Simulation summary

Compound & Symmetry & Case & Theory & Remark & Result & measured \\
\hline
alpha-Bi₂Se₃ & - & nanosheet, N = 2 layers & r2SCAN+D3(BJ) & - & E_vac − E_CBM 5.03 eV & - \\
AuAg & R3̄m, no. 166 & - & PBE & - & unit cell dimension a 2.943 Å; lattice parameter c 14.27 Å & - \\
InGaN2 & Pmn21 & (100) surface, 8.4 Å film & PBEsol & - & E_vac − E_CBM 4.70 eV & - \\
TiPdSi & F4̄3m, no. 216 & (110) slab, 10.3 Å thin film & WC & - & E_vac − E_CBM 3.74 eV & - \\
AgNiCuAl & P4mm, no. 99 & (110) slab, 8.2 Å thin film & PBEsol & - & E_surf 1.51 J m⁻² & - \\
Mo₂S₃Se & P2₁/m, no. 11 & point defect Te_Se, 1 of 4 replaced & r2SCAN+D3(BJ) & - & unit cell dimension a 5.559 Å; b 3.214 Å; lattice parameter c 12.71 Å; mean dopant–neighbour distance over the 3 closest atoms 2.693 Å; relative variation of the volume per atom 2.017 % & - \\
CuAu-ordered Ga₂SbAs & - & - & HSE03 & doubtful: it includes the strain energy of another functional's geometry & energy relative to the composition-weighted average of GaAs and GaSb in their F4̄3m forms 34.78 meV per atom & - \\
TiGa₃ & - & slab cut parallel to the (100) plane, ~8 Å thick & PBEsol & - & work function φ 4.44 eV & - \\
stishovite (SiO2) & P42/mnm & (100) surface, 6.3 Å film & PET-OMat-S (machine-learned potential) & - & E_surf 1.00 J m⁻² & SiO2 (amorphous): mean surface energy = 0.259 J/m² (296 K, surface in air, HF solution calorimetry) \\
Ag₄In₇Bi & Amm2, no. 38 & point defect Cd_In (site 2 of 5), 14.3% Cd-doped & r2SCAN & doubtful & D(E) averaged from about 0.4 eV below to about 0.4 eV above E_F 0.331 states/eV per atom & - \\
Fe2P-type BaCl₂ & - & (101̄0) slab, 20.7 Å thin film & r2SCAN & - & E_surf 0.32 J m⁻² & - \\
GaAl₅P₂Sb₄ & Cm, no. 8 & neutral point defect V_Sb (site 2 of 4), periodic cell with 36 atoms & PBEsol & - & average outward relaxation of the first-neighbor shell around the defect -0.441 Å; largest host-atom relaxation distance 0.897 Å & - \\
Si₄Sn₃Ge & Pm3̄m, no. 221 & - & PBE & - & formation energy from the elements 0.40 eV atom⁻¹ & - \\
WMoIrCo₅ & Amm2, no. 38 & - & LDA & doubtful: it includes the strain energy of another functional's geometry & formation energy from the elements -0.17 eV atom⁻¹ & - \\
Heusler MnCo₂Si & - & (110) slab, 7.9 Å thin film & PBE & - & D(E) averaged from about 0.2 eV below to about 0.2 eV above E_F 0.682 states/eV per atom; spin polarization P close to the Fermi level 15.77 %; largest local magnetic moment (spin contribution) 3.568 Bohr magnetons & - \\
ScGaAlN₃ & Imm2, no. 44 & (010) slab, 4.4 Å thin film & HSEsol & - & theoretical minimum direct band gap 3.002 eV & - \\